Computed values

compound; symmetry; system; method; remark; result
Sn3Pt2S10; C2/m; Cl substituting for S (site 1 of 5), 1 in 30; vdW-DF-cx; doubtful: it includes the strain energy of another functional's geometry; substitution energy -0.23 eV
LiBa2CuP2(11-20) surface; P-6m2; 4.3 Å film; HSE; -; surface energy 0.55 J/m²